* TaW3Ag [Cm], at 7.5 GPa: r2SCAN mean atomic volume 16.0 A^3/atom
* Al3 As4 Ga3 P2 [Cm]: PET-OMAD-S+D3(BJ) (machine-learned potential) mean atomic volume 21.3 A^3/atom
* C3 Ti4 [R3m], uniaxial strain ∥ [0001]: +2%: MEAM (force field) (remark: doubtful: it relaxed to a cell whose proportions differ from the given one's by over 8%) mean atomic volume 12.1 A^3/atom
* Ga3AlN4 [R-3m]: PET-OMat-S (machine-learned potential) mean atomic volume 9.4 A^3/atom